First-principles data

[GW (G₀W₀@PBE)] YScSi2O7 [C2], +1.6% biaxial strain in the (100) plane: calculated smallest valence-to-conduction band gap at the same k-point = 7.776 eV